Computed values

α-cristobalite SiO2(101) surface with 4.9 single silanol groups per nm², band of the S-H stretch of SH bonded to Hf (one mode per cell) at the reacting site after the step O-HfI3* + H2S → O-HfI2(SH)* + HI (earlier: HfI4 binds at O-H and loses I as HI), 1.6 nm² per periodic cell; r2SCAN+rVV10 (remark: the product may have lower forms); mean length of the stretching bonds: 1.344 Å; Cartesian force constant between the bond's two atoms (along the bond): 24.7 eV/Å²